Crystal; Space group; Case; Functional; Remark; Result
AlPtHf; P-62m; crystal structure from r2SCAN; LAK; -; "Sharvin conductance per unit area through the (0001) plane 0.646 ×10¹⁵ S/m²; Sharvin conductance per unit area through the (10-10) plane 0.332 ×10¹⁵ S/m²; Sharvin conductance per unit area through the (11-20) plane 0.326 ×10¹⁵ S/m²; Sharvin conductance per unit area through the (10-11) plane 0.590 ×10¹⁵ S/m²"
a-In–Ga–Zn–O with cation ratio In:Ga:Zn = 1:1:2; -; "H atom (neighbours Zn at 1.69 Å (which has 3 O), Zn at 1.75 Å (4 O); nearest O at 2.53 and 2.77 Å) at an O vacancy holding two H (charge +1; as two H on metals; the missing O was bonded to 1 In and 3 Zn; nearest metals Zn at 1.8 Å, Zn at 2.1 Å, In at 2.1 Å, Zn at 2.6 Å and Zn at 3.5 Å)"; LAK on r2SCAN geometries; "a learned potential made the glass; this form is never the stable one in HSE06"; spin-up minus spin-down s-electron count in the atomic PAW sphere 0.091 electrons
reaction of [Cu(H2O)6]²⁺ with C3H3NS in water to give [Cu(C3H3NS)(H2O)5]²⁺ and H2O; -; ligand, in any protonation state: thiazole; ωB97M-V/SMD//B3LYP-D4 with 12 explicit outer waters; "this method missed its lab check; the method's mean absolute error on like measurements is 1.8 log units"; "decadic logarithm of the complexation constant at 25 °C 4.0; ΔG° of reaction at 25 °C -22.6 kJ/mol"
gas-phase reaction [Zn(OEt)2]2 → 2 Zn(OEt)2; -; -; ωB97M(2)//PBE0-D3(BJ); not checked against measurements; enthalpy of dissociation at 298 K 173.1 kJ/mol
the gas-phase ion-pair formation e⁻ + InMe2(NSi2H6) → InMe(NSi2H6)⁺ + CH3⁻ + e⁻; -; -; r2SCAN-D4//ωB97X-D3(BJ); not checked against measurements; minimum energy thermochemically required for the reaction at 0 K 8.96 eV
the gas-phase dissociative ionization e⁻ + VOBr2 → VBr2 + O⁺ + 2 e⁻; -; -; PBE0-D3(BJ)//ωB97X-D3(BJ); not checked against measurements; minimum energy thermochemically required for the reaction at 0 K 19.33 eV
cyclo[C(CH2CH3)CH(O)CHCHCHCH]* on Ru(10-15); -; -; rev-vdW-DF2; -; "nearest surface Ru distance from adsorbate C 2.15 Å; nearest surface Ru distance from adsorbate O 2.12 Å; largest C-C bond length inside the adsorbate 1.52 Å; C–O bond length in the adsorbate 1.45 Å"
CH3CCH adsorbed on the Al-terminated Al3Ta(110) surface; -; -; RPBE//rev-vdW-DF2; the same calculation in rev-vdW-DF2 missed its lab check on binding energies; "harmonic Gibbs free energy of adsorption at 10 Pa and 200 °C 0.36 eV; harmonic Gibbs free energy of adsorption at 10 Pa and 300 °C 0.62 eV; harmonic Gibbs free energy of adsorption at 10 Pa and 400 °C 0.88 eV"
AlH2Cl adsorbed on Ir(111); -; -; detailed balance with unit sticking on RPBE//rev-vdW-DF2; "the same calculation in rev-vdW-DF2 missed its lab check on binding energies; a bond is so stretched that an adsorbate may be little more than its pieces"; "log10 k_des (s⁻¹) at 200 °C -19.1; log10 k_des (s⁻¹) at 300 °C -12.9; log10 k_des (s⁻¹) at 400 °C -8.6"
reaction MnI(CO)4(g) + e⁻ → Mn(CO)4⁺(g) + I(g) + 2e⁻; -; -; PBE0-D3(BJ)//ωB97X-D3(BJ); "not checked against measurements; a ground state's spin is unsure"; minimum energy thermochemically required for the reaction at 0 K 9.79 eV
β-Si3N4(0001) precovered with 6.0 F/nm² and 6.0 NH/nm², with 2.7 N/nm² each then replaced by 3 F; -; 1.50 nm² slab cell; r2SCAN+rVV10; "a rebuilt layer, which a real surface needn't reach; this coverage is unstable against its neighbours, or a lower structure was missed"; "q_Si from Bader analysis before modification, averaged over surface Si that will bond to 1 added F 3.23 e; mean net atomic charge (Bader) after modification, surface Si with 1 added F neighbours 3.27 e; pre-modification average Si–N back-bond distance (bonds that remain unbroken) at surface Si sites that bind 1 added F 1.731 Å; mean Si–N back-bond length after modification, intact back bonds of surface Si bonded to 1 added F 1.739 Å"
clean (100) surface of TiN; -; "F atom (in F5Mo; bonded to Mo) of the adsorbed product of the step MoF6 → MoF5* + F*, areal coverage of 0.86 per square nanometer"; r2SCAN+rVV10; "the program warned about the relaxation's electronic state; may be in another magnetic state; the product may have lower forms"; "interatomic distance between bonded F and Mo atoms 1.89 Å; vertical distance above the highest heavy atom of the adsorbate-free surface 4.0 Å"
In4Li5; P-3m1; crystal structure from r2SCAN; LAK + Boltzmann transport with a constant relaxation time; the same calculation in r2SCAN missed its lab check on Hall coefficients for a constant mean free path; "ordinary Hall coefficient R_0 at 295 K in a weak field parallel to a (negative for electron-like carriers) 4.53 ×10⁻¹⁰ m³/C; weak-field ordinary Hall constant at 295 K for a c-axis field (positive if hole-like) 7.89 ×10⁻¹⁰ m³/C; directional mean of the ordinary Hall coefficient for ω_cτ ≪ 1 at 295 K (R_H < 0 for electrons) 5.65 ×10⁻¹⁰ m³/C"
a-In–Ga–Zn–O with cation ratio In:Ga:Zn = 2:1:2; -; "O atom (neighbours Ga at 1.83 Å (which has 4 O), Ga at 1.86 Å (5 O), Zn at 2.11 Å (5 O); 3.39 Å from the defect) at an O vacancy (charge 0; the missing O was bonded to 2 In and 2 Zn; nearest metals In at 2.0 Å, In at 2.2 Å, Zn at 2.6 Å, Zn at 3.1 Å and In at 3.7 Å), 1 eV broadening applied, energy calibrant: measured ZnO peak"; r2SCAN with half a core hole; "not checked against measurements; a learned potential made the glass; it may ionize in a larger cell"; "O K-edge absorption cross section at the 1st of 2 peaks 1.05 Mb; cross section at the 2nd of 2 maxima in the O K-edge NEXAFS 1.20 Mb"
the gas-phase protolysis Ru(C2H5)Cp(CO)2 + CH3CH(CH3)OH → Ru(CH3CH(CH3)O)Cp(CO)2 + C2H6; -; -; PBE0-D3(BJ)//ωB97X-D3(BJ); the same calculation in ωB97M-V missed its lab check on transition metals' reaction enthalpies; ΔH_r(T = 298 K) 16.7 kJ/mol
wurtzite ZnO with Hf on 2.08% of the cation sites and compensating vacancies on 2.08% of the cation sites; -; stress-free, one quasi-random Zn46HfO48 cell; DFT-LDA; the same calculation in r2SCAN+rVV10 missed its lab check; "basal-plane high-frequency permittivity ε_∞,11, 3 ∥ c 4.97; high-frequency relative permittivity ε_∞ along c 4.98"
gas-phase dissociation GeF(dmamp)⁻ (rearranged) → Ge(dmamp)⁻ (rearranged) + F; -; dmamp: 1-dimethylamino-2-methyl-2-propoxo; ωB97M-V//ωB97X-D3(BJ); "not checked against measurements; the ion is at best metastable; a dipole-bound anion wouldn't show in this basis"; energy change on dissociation at 0 K 5.47 eV
otherwise clean AlN(11-20); -; "reaction OH* → O* + H* (decomposition of an adsorbed fragment; the group's H moves to a surface N atom that is three or more bonds from its site, and its O atom bonds to a surface Al atom that is two bonds from its site) at two bonded surface atoms (Al-OH and N-H), A_cell = 1.07 nm²"; r2SCAN+rVV10; -; "TS bond length of the new H-N bond 1.20 Å; TS bond length of the new O-Al bond 2.02 Å; saddle-point distance R(O···H) of the bond broken in the reaction 1.32 Å; lower bound on the imaginary frequency of the transition state 993 cm^-1"
the gas-phase dissociative ionization e⁻ + RuI(CO) → Ru(CO)⁺ + I + 2 e⁻; -; -; B2GP-PLYP-D3(BJ)//ωB97X-D3(BJ); "not checked against measurements; a ground state's spin is unsure"; minimum energy thermochemically required for the reaction at 0 K 10.08 eV
gas-phase reaction AlH2(dmap) → AlH(CH3N(CH3)CH2CH(CH2)O) + H2; -; dmap: 1-dimethylamino-2-propoxide; PBE0-D3(BJ); not checked against measurements; "ΔH_r(T = 298 K) 134.5 kJ/mol; ΔS_reaction (T = 298 K, P = 1 bar) 104 J/(mol K)"
H2O2 adsorbed on hydroxylated bixbyite Y2O3(111), with 3.1 bridging OH per nm²; -; coverage 0.52 per nm², reacted: split into O2H (on Y) and H (on O), 1 O-H bond opened; ωB97M-V//r2SCAN+rVV10; "not checked against measurements; other products may be lower"; energy of reactive adsorption from the gas phase, negative for exothermic adsorption -2.24 eV
W(CO)6 adsorbed on Si(111), with one H on each top Si atom; -; coverage 0.87 per nm², intact; r2SCAN+rVV10; -; "deformation energy of the surface 0.00 eV; adsorbate contribution to the deformation energy 0.00 eV; interaction energy of the deformed adsorbate and surface -0.29 eV; nonlocal dispersion component of E_ads -0.26 eV"
amorphous HfO2 with 6.7 OH per 100 Å² of surface; -; "reaction [C2H3O2]* + HfCp(NMe2)3 → NMe2* + [C2H3O2]Hf(C5H5)(NMe2)2* (HfCp(NMe2)3 = (cyclopentadienyl)tris(dimethylamido)hafnium) at a full inhibitor layer of acetic acid (bound by AcOH + OH* → C2H3O2* + H2O; 6.7 per nm²), less one molecule per cell,, in-plane cell area 1.19 nm²"; HSE06-D3(BJ)//r2SCAN+rVV10; "not checked against measurements; one patch of a glass that a learned potential made"; "apparent activation energy relative to the separated reactants 1.84 eV; activation energy E_a referenced to the adsorbed state 2.66 eV; reaction energy before product desorption, relative to the separated reactants 1.19 eV"
wurtzite CdSe; -; Co_i center, dopant-favourable growth limit, μ_Co − μ_Co(elemental) = 0 eV; r2SCAN+rVV10 with HSE06 band edges; "a lower state may be missing; not checked against measurements"; "defect formation energy of the +2 charge state for E_F at the valence band edge -0.04 eV; defect formation energy of the +1 charge state for E_F at the valence band edge 0.56 eV; formation energy with the Fermi level at midgap 1.35 eV"